compound & space group & case & theory & remark & result \\
\hline
trigonal CTa$_2$ & P-3m1 & N bound to the Ta vacancy, V_Ta-trapped N, 5 Ta/1 C coordination, host C relaxed away from lattice sites, V_Ta formation counted, N delivered by NH$_3$ with H$_2$ evolved, pure Ta reference & DFT-r2SCAN & not checked against measurements & solution energy (without zero-point energy) 3.96 eV; solution energy (with zero-point energy) 3.55 eV \\
tetragonal Al$_3$Nb & I4/mmm & cadmium-on-aluminum substitution, lowest-energy inequivalent site & DFT-r2SCAN & not checked against measurements & solution energy (against bulk Cd and bulk Al) 1.28 eV \\